Calculated properties

Compound  Symmetry  Theory  Gap slope with pressure [meV/GPa]  Calculated gap slope with log volume [eV]  Calculated least direct gap slope with log volume [eV]  Hydrostatic bulk modulus [GPa]
La2BiCuS5  Pnma  DFT (r2SCAN)  -21.8  1.59  1.59  73.0